Computed values

Zn4SSe2Te (#160) / HISS+SOC / V/N: 23 Å³ per atom
SnCu2Sb (#166) / PBEsol / DOS near E_F (about ±0.2 eV): 0.445 states/eV per atom / Fermi velocity averaged over the Fermi surface: 10.49 10⁵ m/s / stiffness matrix element C11: 119.2 GPa / stiffness matrix element C12: 61.65 GPa / stiffness matrix element C13: 77.82 GPa / stiffness matrix element C33: 85.63 GPa